Computed values

## zircon-type YAsO₄, compare: structure
BEEF-vdW against the same structure results
energy in BEEF-vdW above the lower structure in its try's report: -28 meV per atom

## alpha-MoO3 (Pnma), compare: structure
BEEF-vdW against the same structure results
remark: relaxed again to a b axis 13% longer than its try's
energy in BEEF-vdW above the lower structure in its try's report: 13 meV per atom